DFT results

rev-vdW-DF2 gives CuIrBr6 [C2/m] a Br-site bond distance averaged over the first neighbor shell of 2.466 Å. r²SCAN+D3(BJ) gives Br6C6 [P2_1/c] a Br-site bond distance averaged over the first neighbor shell of 1.880 Å. HSE06+D3 predicts that Br5C7N [Pc] has a Br-site bond distance averaged over the first neighbor shell of 1.850 Å. PBEsol predicts that Cs2HfF4Br2 [C2/m] has a Br-site bond distance averaged over the first neighbor shell of 2.658 Å. r²SCAN+D3(BJ) gives CBr4 (carbon tetrabromide) [C2/c] a Br-site bond distance averaged over the first neighbor shell of 1.945 Å. r²SCAN+D3(BJ) gives C18H10Br2O2S2 [P2_1/c] a Br-site bond distance averaged over the first neighbor shell of 1.887 Å. rVV10 gives Br3C3N3 [C2/c] a Br-site bond distance averaged over the first neighbor shell of 1.901 Å.